{"compound": "AlAu4Ag2Sr2", "space_group": "I4/mmm", "method": "r2SCAN", "avg. Bader charge (Sr) [e]": 1.45, "avg. Bader charge (Ag) [e]": -0.39, "avg. Bader charge (Au) [e]": -0.98, "avg. Bader charge (Al) [e]": 1.80}
{"compound": "Ga3AuCu12", "space_group": "P4/mmm", "method": "r2SCAN", "avg. Bader charge (Cu) [e]": -0.01, "avg. Bader charge (Au) [e]": -0.60, "avg. Bader charge (Ga) [e]": 0.25}